First-principles data

Task: estimate the WC result for VCo (Pm-3m).
Answer: magnetic moment per atom 0.93 μB per atom

Q: What does DFT-PBEsol give for ordered Sr$_{0.5}$Ca$_{0.5}$O (I4$_{1}$/amd, no. 141)?
A: The G$_{H}$ is 67.03 GPa, the Hill-averaged Young's modulus is 165.3 GPa, the single-crystal elastic constant C11 is 198.2 GPa, the single-crystal elastic constant C12 is 52.10 GPa and the single-crystal elastic constant C13 is 54.70 GPa.

Task: estimate the optB86b-vdW+U result for Mg$_{2}$Sb$_{2}$O$_{7}$ (C2/m, no. 12).
Answer: harmonic average of the effective mass of holes over crystal directions 4.164 m_e

Q: What does DFT-PBEsol give for cesium hexabromotungstate(V) (R$\bar{3}$m, no. 166) (+3% (0001) biaxial strain)?
A: The near-Fermi-level density of states (DOS, window half-width ≈ 0.2 eV) is 1.295 states/eV per atom, the strain energy per atom is 3.540 meV atom⁻¹ and the average in-plane normal stress (+ tensile, − compressive) is 0.445 GPa.

Q: What does HISS give for GaAl3N2Bi2 (Cmm2)?
A: The near-Fermi-level density of states (DOS, window half-width ≈ 0.2 eV) is 0.175 states/eV per atom.

Q: What does TM give for Pd$_{5}$Rh (P4/mmm, no. 123) (-1% (100) biaxial strain)?
A: The calculated bandgap is 0.00 eV.

Q: What does DFT-PBEsol give for Ag5Al (P4/mmm) (+1.5% uniaxial strain along [100])?
A: The atomic volume is 16.4 Å^3/atom.

Task: estimate the DFT-HSE06 result for Ta$_{5}$ZrC$_{6}$ (P$\bar{3}$m1, no. 164).
Answer: calculated bandgap 0.00 eV

Task: estimate the DFT-PBEsol result for ordered AlAs$_{0.5}$Sb$_{0.5}$ (Pmn2$_{1}$, no. 31) (keeping the Ga$_{2}$AsSb lattice).
Answer: calculated smallest direct gap 0.793 eV

Q: What does MS-PBEl give for BaPBiO6 (P312) (on the lattice of BaVBiO6)?
A: The calculated smallest direct gap is 0.967 eV.

Q: What does DFT (LDA) give for ordered Mo$_{0.25}$W$_{0.75}$Se$_{2}$ (P$\bar{6}$m2, no. 187) (remark: without LO-TO splitting)?
A: The top zone-centre optical mode is 336 cm-1.

Q: What does EAM (force field) give for MoSi2-type Au2Al (I4/mmm) (+2% biaxial strain in the (110) plane)?
A: The strain energy per atom is 6.941 meV atom⁻¹ and the average in-plane normal stress (+ tensile, − compressive) is 3.028 GPa.

Q: What does MACE-MPA-0 (machine-learned potential) give for AgAuCu$_{2}$Cs$_{4}$ (Pmm2, no. 25) (remark: doubtful: the cell and its end members may not have kept one structure)?
A: The E$_{mix}$ (ref. Cs$_{4}$Au$_{3}$Ag and Cs$_{4}$Cu$_{3}$Ag, both Pmm2) is -8.701 meV atom⁻¹.

Q: What does DFT-r2SCAN give for Ag6Ga (C2/m)?
A: The mean distance between the gallium site and the 12 closest atoms is 2.880 Å.

Task: estimate the HISS result for KLiMg3O4 (Cm).
Answer: calculated smallest direct gap 6.157 eV, harmonic average of the effective mass of holes over crystal directions 3.045 m_e, G$_{H}$ 49.56 GPa, Hill-averaged Young's modulus 124.5 GPa, ν$_{H}$ 0.256 and longitudinal wave velocity of the polycrystalline aggregate 7.381 km/s

Task: estimate the PBEsol+D3(BJ) result for Rb$_{2}$CsAs (Fm$\bar{3}$m, no. 225).
Answer: atomic volume 34.8 Å^3/atom